Computed values

Crystal; Case; Functional; Remark; Formation energy per atom with respect to bulk metal [eV]
a 5-atom Pd cluster on Si(111), with one CH3 on each top Si atom; lowest form found, unreacted with the surface; r²SCAN+rVV10; "this method missed its lab check; may include a change of the surface itself; rests on an intact structure that is metastable against reacting with the surface; this method wrongly makes the bulk metal magnetic"; 1.99